Relaxed structures from a DFT study of Co on Ga's site in Ga2O3 (C2/m); on the Ga site with 6 O at 1.94 to 2.07 Å

They can include metastable forms, forms that only their symmetry keeps from distorting, and reference structures, such as a clean host or a free molecule. Many lattices were held, and may come from another functional. Learned potentials proposed many of the starting structures, and made any amorphous part.

A supercell with the defect (1 Co, 67 Ga and 102 O atoms), relaxed in r2SCAN:
170
Lattice="-3.3507 -4.5598 -11.2842 -1.3888 -12.1593 5.641 -10.8679 6.0797 -5.6454" pbc="T T T"
Ga -13.519 1.521 -15.268
O -13.056 -4.556 -13.489
O -13.049 -1.52 -13.492
O -13.058 1.514 -13.492
Ga -10.179 -3.035 -12.95
Ga -10.18 0.004 -12.95
O -9.188 -4.557 -12.651
O -9.182 -1.515 -12.659
Ga -13.404 -6.077 -12.331
Ga -13.41 -3.036 -12.33
Ga -13.414 -0.004 -12.332
O -11.518 -6.076 -11.641
O -5.389 -4.559 -11.643
O -11.514 -3.041 -11.642
O -11.516 0 -11.645
O -13.572 -7.597 -10.929
O -7.449 -6.08 -10.916
O -13.572 -4.557 -10.929
O -7.443 -3.037 -10.929
O -13.57 -1.519 -10.928
Ga -11.678 -10.631 -10.237
Ga -11.686 -7.597 -10.237
Ga -5.556 -6.078 -10.246
Ga -11.677 -4.563 -10.238
Ga -5.556 -3.039 -10.239
Ga -11.679 -1.52 -10.244
Ga -11.678 1.52 -10.248
O -9.778 -7.598 -9.93
O -3.648 -6.078 -9.916
O -9.765 -4.575 -9.894
O -9.77 -1.523 -9.914
O -9.766 1.522 -9.92
Ga -8.772 -9.096 -9.587
Ga -8.772 -6.099 -9.585
Ga -8.777 -3.046 -9.621
Ga -8.775 -0.002 -9.622
O -12.034 -12.154 -9.084
O -12.034 -9.114 -9.073
O -5.914 -7.6 -9.095
O -12.034 -6.081 -9.073
O -5.917 -4.561 -9.08
O -12.032 -3.041 -9.083
O -5.911 -1.517 -9.081
O -12.031 0.001 -9.084
O -12.039 3.037 -9.089
O -8.302 -12.145 -7.849
O -8.308 -9.062 -7.804
O -8.308 -6.137 -7.803
O -8.302 -3.054 -7.847
O -8.308 -0.005 -7.847
Ga -5.44 -13.679 -7.307
Ga -5.44 -10.636 -7.306
Ga -11.532 -9.108 -7.302
Ga -5.477 -7.6 -7.318
Ga -11.535 -6.09 -7.302
Ga -5.44 -4.562 -7.306
Ga -11.562 -3.045 -7.309
Ga -5.439 -1.52 -7.306
Ga -11.565 -0.003 -7.308
Ga -11.571 3.037 -7.314
O -4.446 -12.157 -7.012
O -10.565 -10.642 -7.013
O -4.457 -9.108 -7.013
O -10.521 -7.599 -7.017
O -4.459 -6.092 -7.013
O -10.562 -4.558 -7.01
O -4.445 -3.042 -7.013
O -10.569 -1.523 -7.016
O -10.572 1.519 -7.019
O -10.575 4.558 -7.019
Ga -8.664 -13.671 -6.691
Ga -8.662 -10.618 -6.694
Ga -8.657 -4.583 -6.692
Ga -2.532 -3.041 -6.692
Ga -8.661 -1.53 -6.689
Ga -8.664 1.518 -6.691
Co -8.654 -7.6 -6.6
O -6.777 -13.676 -6.002
O -6.777 -10.632 -5.999
O -12.895 -9.117 -6.013
O -6.82 -7.599 -6.015
O -12.895 -6.085 -6.012
O -6.775 -4.565 -5.998
O -6.776 -1.523 -6
O -6.777 1.521 -6.003
O -8.83 -12.15 -5.289
O -8.833 -9.078 -5.309
O -8.831 -6.122 -5.308
O -2.702 -4.56 -5.286
O -8.829 -3.051 -5.286
O -2.704 -1.521 -5.287
O -8.831 -0.002 -5.287
O -8.832 3.041 -5.289
Ga -6.946 -12.156 -4.603
Ga -6.945 -9.114 -4.603
Ga -13.076 -7.601 -4.608
Ga -6.944 -6.081 -4.604
Ga -6.944 -3.041 -4.597
Ga -6.943 0.001 -4.598
Ga -6.942 3.044 -4.602
O -5.037 -15.198 -4.273
O -5.04 -12.154 -4.272
O -5.039 -9.113 -4.277
O -11.172 -7.602 -4.275
O -5.037 -6.08 -4.276
O -11.155 -4.567 -4.278
O -5.036 -3.04 -4.271
O -11.162 -1.522 -4.274
O -5.034 0.002 -4.272
O -11.164 1.519 -4.276
Ga -4.044 -13.675 -3.982
Ga -4.043 -10.635 -3.983
Ga -10.167 -9.112 -3.988
Ga -4.039 -7.596 -3.977
Ga -10.167 -6.092 -3.989
Ga -4.038 -4.558 -3.98
Ga -10.165 -3.043 -3.982
Ga -4.039 -1.519 -3.977
Ga -10.167 0 -3.982
Ga -10.171 3.04 -3.983
O -7.314 -10.631 -3.446
O -7.294 -7.598 -3.441
O -7.309 -4.566 -3.441
O -7.299 -1.519 -3.437
O -7.296 1.524 -3.441
O -3.577 -13.679 -2.208
O -3.572 -10.637 -2.209
O -9.696 -9.119 -2.212
O -3.57 -7.599 -2.203
O -9.698 -6.082 -2.213
O -3.576 -4.561 -2.201
O -9.7 -3.038 -2.206
O -3.577 -1.519 -2.2
O -3.571 1.524 -2.204
Ga -6.833 -10.639 -1.671
Ga -6.828 -7.601 -1.666
Ga -6.833 -4.561 -1.664
Ga -6.829 -1.519 -1.661
O -5.834 -12.157 -1.378
O -5.833 -9.122 -1.376
O -5.836 -6.08 -1.369
O -11.963 -4.561 -1.375
O -5.836 -3.042 -1.38
Ga -3.921 -12.159 -1.052
Ga -3.924 -9.122 -1.046
Ga -10.055 -7.599 -1.049
Ga -3.929 -6.08 -1.041
Ga -10.055 -4.561 -1.049
Ga -3.933 -3.041 -1.036
Ga -3.929 0.002 -1.042
O -2.033 -9.122 -0.36
O -8.163 -7.596 -0.358
O -2.036 -6.08 -0.358
O -8.169 -4.561 -0.358
O -2.039 -3.041 -0.363
O -4.088 -10.641 0.354
O -4.091 -7.601 0.355
O -10.22 -6.078 0.354
O -4.097 -4.56 0.367
Ga -2.197 -10.643 1.038
Ga -2.203 -7.602 1.044
Ga -2.205 -4.562 1.039
O -6.42 -9.114 1.368
O -6.414 -6.062 1.388
Ga -5.426 -10.636 1.661
Ga -5.427 -7.591 1.661
O -2.56 -12.16 2.199
O -2.553 -9.123 2.201
O -2.564 -6.079 2.204
Ga -2.092 -12.161 3.975
